DFT results

[r2SCAN+rVV10] Al0.67Sc0.33N in the NaCl (B1) structure containing 4.17% magnesium and 4.17% hafnium on the metal sites, zero external stress, random alloy modelled by one Al28Sc16Hf2Mg2N48 SQS: Bader charge of Al (average) = 2.52 e, Bader charge of Sc (average) = 1.89 e, Bader charge of Mg (average) = 1.71 e, Bader charge of Hf (average) = 2.41 e, Bader charge of N (average) = -2.27 e
[optB88-vdW on rev-vdW-DF2 geometries] clean α-Al2O3(1-102) surface, ordered monolayer of the carboxylic acid C7H6O2 (R-COOH → RCOO* + H*, R = phenyl, H* on a surface anion) (remark: not checked against measurements; a small difference, which magnifies errors): reaction energy ΔEr per molecule inserted into the monolayer (from 2.74 to 4.11 molecules/nm², negative if downhill) = -3.8 eV
[DD-r2SCAN] m-zirconium(IV) oxide, complex of strontium at the zirconium position and germanium at the zirconium position, lowest-energy configuration for each charge state (remark: not checked against measurements): relaxation volume for q = -2, EF at the VBM = 11.1 Å³, charge-state -2 relaxation volume, Fermi level pinned to the conduction band edge = 10.5 Å³, biaxial strain coefficient of the formation energy ((001) plane, tensile strain positive) in charge state -2, Fermi energy at the valence-band maximum = -110 meV/%, linear coefficient of E_f(ε) for uniaxial stress in the [100] direction, ε > 0 in tension, charge state -2, εF at the VBM = -144 meV/%
[RPBE on r2SCAN geometries] nickel disilicide (NiSi2) (No. 225), vacancy-assisted cobalt migration, Ni-site substitutional–vacancy pair, vacancy also on the Ni site (remark: not checked against measurements; an upper bound; activation energies built on it missed their lab check): activation energy for migration in three dimensions = 3.45 eV, E_saddle,max (solute hops) − E_min (solute–vacancy pair) = 3.36 eV